At the hybrid DFT (HSE06) level, a neutral Rb vacancy in AgRbI2 (I-4m2) (36-atom simulation cell, with respect to the elemental phases) (remark: doubtful: it includes the strain energy of another functional's geometry) shows a formation energy of 4.0 eV. According to DFT (r2SCAN), a neutral H interstitial in SrSnGeO5 (C2/c) (32-atom cell, from the pure elements) (remark: doubtful: it includes the strain energy of another functional's geometry) has a formation energy of 1.8 eV. At the DFT (r2SCAN) level, a neutral Zn vacancy (site 6 of 8) in Zn8SSe4Te3 (Pm) (32-atom cell, from the pure elements) (remark: doubtful) shows a formation energy of 3.1 eV. At the hybrid DFT (HSE06) level, a neutral At vacancy (site 1 of 4) in CdAt3 (C2) (32-atom cell, Cd-rich) (remark: doubtful: it includes the strain energy of another functional's geometry) shows a formation energy of 1.4 eV.